Computed values

| formula | space group | theory | theoretical Eg [eV] |
|---|---|---|---|
| Zn4MgSeS4 | Cm, monoclinic | DFT-HSE06 | 2.83 |